DFT results

1. copper aluminum oxide (CuAl2O4) [I-4]: r2SCAN+U density 3.61 g/cm³, energy above competing phases 165 meV/atom; vs experimental value: CuAl2O4 (Fd-3m): density 4532 kg/m³ (293 K)
2. B2 ScCu [Pm-3m]: DFT (r2SCAN) density 5.31 g/cm³, energy above competing phases -37 meV/atom, cohesive energy 4.22 eV/atom, states at Fermi level 0.62 per eV per atom
3. strontium calcium molybdenum oxide (SrCaMoO5) [P-1]: DFT (r2SCAN) density 4.49 g/cm³, energy above competing phases 64 meV/atom, cohesive energy 5.78 eV/atom
4. barium cobalt telluride (BaCoTe3) [Pbcm]: DFT (r2SCAN) density 5.40 g/cm³, energy above competing phases 202 meV/atom, cohesive energy 3.46 eV/atom
5. Al1 N1 O4 [P21]: DFT (r2SCAN) density 1.90 g/cm³, energy above competing phases 45 meV/atom, cohesive energy 4.72 eV/atom
6. hafnium boride (Hf5B2) [C2/m]: DFT (r2SCAN) density 12.79 g/cm³, energy above competing phases 12 meV/atom, cohesive energy 6.76 eV/atom, states at Fermi level 0.40 per eV per atom
7. rhodium gold antimonide (RhAu3Sb2) [P1]: r2SCAN+rVV10 density 13.10 g/cm³, energy above competing phases 55 meV/atom, cohesive energy 4.01 eV/atom, states at Fermi level 0.20 per eV per atom
8. Cl6 I1 Sb1 [C2/m]: optB86b-vdW density 3.06 g/cm³, energy above competing phases 57 meV/atom
9. TiAs [P63/mmc], no spin: DFT (r2SCAN) density 5.90 g/cm³, cohesive energy 4.84 eV/atom, states at Fermi level 0.468 per eV per atom
10. NiRh4Bi5 [P4/mmm]: r2SCAN+rVV10 density 11.88 g/cm³, energy above competing phases 246 meV/atom, cohesive energy 4.04 eV/atom, states at Fermi level 0.65 per eV per atom
11. C1 N2 Zn5 [R-3m]: r2SCAN+rVV10 density 5.56 g/cm³, energy above competing phases 229 meV/atom, cohesive energy 3.07 eV/atom, states at Fermi level 0.19 per eV per atom
12. barium silver zinc oxide (BaAgZnO3) [Cmcm]: DFT (r2SCAN) density 6.06 g/cm³, energy above competing phases 31 meV/atom, cohesive energy 4.08 eV/atom
13. yttrium gold oxide (YAu3O6) [Pmmn]: r2SCAN+rVV10 density 9.27 g/cm³, energy above competing phases -11 meV/atom, cohesive energy 4.45 eV/atom
14. Sc3PbB [Pm-3m]: DFT (r2SCAN) density 5.75 g/cm³, cohesive energy 4.85 eV/atom, states at Fermi level 0.223 per eV per atom
15. B1 O5 Ru1 Y1 [P-1]: DFT (r2SCAN) density 5.58 g/cm³, energy above competing phases 116 meV/atom, cohesive energy 6.29 eV/atom
16. actinium manganese nitride (AcMnN2) [Cmce]: DFT (r2SCAN) density 8.54 g/cm³, energy above competing phases 35 meV/atom, cohesive energy 5.09 eV/atom, states at Fermi level 0.06 per eV per atom
17. zirconium molybdenum nitride (Zr3MoN5) [P21/m]: DFT (r2SCAN) density 6.44 g/cm³, energy above competing phases 5 meV/atom, cohesive energy 6.71 eV/atom
18. zinc iron indium oxide (ZnFeInO4) [P4122]: r2SCAN+U density 6.08 g/cm³, energy above competing phases 29 meV/atom
19. V-Pd-Au compound V2PdAu2 [Immm]: DFT (r2SCAN) density 12.70 g/cm³, energy above competing phases 44 meV/atom, cohesive energy 4.23 eV/atom, states at Fermi level 0.42 per eV per atom
20. Lu2Zn2O5 [Pnnm]: DFT (r2SCAN) density 8.21 g/cm³, energy above competing phases 72 meV/atom, cohesive energy 5.67 eV/atom
21. magnesium manganese germanide (MgMn4Ge3) [P4/nmm]: DFT (r2SCAN) density 5.77 g/cm³, energy above competing phases 53 meV/atom, cohesive energy 3.46 eV/atom, states at Fermi level 0.33 per eV per atom
22. Cs2 P2 Si1 [Ibam]: DFT (r2SCAN) density 3.53 g/cm³, energy above competing phases -119 meV/atom, cohesive energy 3.18 eV/atom
23. sodium lanthanum ruthenium arsenide (NaLaRu4As4) [P4/mmm]: DFT (r2SCAN) density 7.67 g/cm³, energy above competing phases 9 meV/atom, cohesive energy 4.81 eV/atom, states at Fermi level 0.33 per eV per atom
24. zirconium tin germanide (ZrSnGe2) [Cmcm]: DFT (r2SCAN) density 7.31 g/cm³, energy above competing phases 146 meV/atom, cohesive energy 4.50 eV/atom, states at Fermi level 0.30 per eV per atom